First-principles data

Calculations on TbMoO4F in P2_1/c, No. 14 with HSE06 yield a density of 5.65 g/cm³ and an energy above competing phases of 4 meV/atom.
Calculations on B4 MgSe with r2SCAN+rVV10 yield a density of 3.29 g/cm³, an energy above competing phases of 19 meV/atom and a cohesive energy of 3.71 eV/atom. In the lab, MgSe (phase not stated) shows a cohesive energy of 662 kJ/mol (heats of formation). In the lab, MgSe (rock salt, Fm-3m) shows a density of 4.21 g/cm³.
With GGA-PBEsol, we obtain for TaVC2 (tantalum vanadium carbide) in R-3m, No. 166 a density of 10.74 g/cm³, an energy above competing phases of 67 meV/atom and a states at Fermi level of 0.39 per eV per atom.
Calculations on ScGeSi in Cmcm, No. 63 with r²SCAN yield a density of 4.56 g/cm³, an energy above competing phases of 51 meV/atom, a cohesive energy of 4.74 eV/atom and a states at Fermi level of 0.34 per eV per atom.
With r2SCAN+rVV10, we obtain for BiInS3 (bismuth indium sulfide) in Pnma, No. 62 a density of 5.84 g/cm³, an energy above competing phases of -6 meV/atom and a cohesive energy of 3.51 eV/atom.
With r2SCAN+rVV10, we obtain for Ca4Bi2O in I4/mmm a density of 5.40 g/cm³, an energy above competing phases of -65 meV/atom and a cohesive energy of 4.16 eV/atom.
With r²SCAN, we obtain for Ti3Co2Zn3 intermetallic in R-3m, No. 166 a density of 6.79 g/cm³, an energy above competing phases of 92 meV/atom, a cohesive energy of 3.73 eV/atom and a states at Fermi level of 0.46 per eV per atom.
Calculations on Al6C3N2 in R-3m with r²SCAN yield a density of 3.04 g/cm³, an energy above competing phases of 101 meV/atom, a cohesive energy of 5.54 eV/atom and a states at Fermi level of 0.05 per eV per atom. Experiment gives it a density of 3.04 g/cm³.